Computed values

Formula & Symmetry & System & Functional & Remark & Energy of formation [eV] \\
\hline
Ag1 Al2 Cu3 & P3m1, No. 156 & neutral Ag vacancy (V$_{Ag}$), vs. pure elements, 54 atoms/cell & r²SCAN & - & 0.47 \\
PtBi2 & P-3m1 & neutral Pt interstitial, 27-atom cell, Bi-rich & r²SCAN & - & 0.21 \\
Cd2 S2 Se1 Sn1 & P3m1, No. 156 & neutral Sn vacancy (V$_{Sn}$), vs. pure elements, 24 atoms/cell & PBEsol & doubtful & 0.98 \\
Fe3 Sn4 & C2/m, No. 12 & neutral native Sn interstitial (Sn$_{i}$), 28-atom simulation cell, Fe-rich chemical potentials & HSE06 & doubtful: it includes the strain energy of another functional's geometry & 2.94 \\
Sb3Te2S & P-3m1 & neutral B interstitial, 48-atom cell, from the pure elements & HSE06+D3(BJ) & doubtful: it includes the strain energy of another functional's geometry & 2.24 \\
Ti2RuRh & Fm-3m & neutral Ru vacancy, 32-atom cell, from the pure elements & LDA & doubtful: it includes the strain energy of another functional's geometry & 2.12 \\
N1 Sc2 Ti1 Zn1 & P4/mmm, No. 123 & neutral native N interstitial (N$_{i}$), vs. pure elements, 30 atoms/cell & r²SCAN & - & -2.64 \\
CoPTe & Pmn21 & neutral Co-on-P antisite, 24-atom cell, from the pure elements & r²SCAN & - & 2.81 \\
ScPd2Pb & Fm-3m & neutral Sc vacancy, 32-atom cell, from the pure elements & rMS-RPBEl & doubtful: it includes the strain energy of another functional's geometry & 2.92 \\
Al1 As1 Ga5 P5 & P3m1, No. 156 & neutral Ga vacancy (V$_{Ga}$) (site 1 of 5), vs. pure elements, 48 atoms/cell & LAK & doubtful: it includes the strain energy of another functional's geometry & 4.79 \\
ordered Hg$_{0.5}$Zn$_{0.5}$S & Pm, No. 6 & neutral native S interstitial (S$_{i}$), vs. pure elements, 24 atoms/cell & HSE06 & doubtful: it includes the strain energy of another functional's geometry & 2.13 \\
BaAuIn2Si & I4mm & neutral Si-on-Au antisite, 25-atom cell, from the pure elements & HSE06 & doubtful: it includes the strain energy of another functional's geometry & 1.43 \\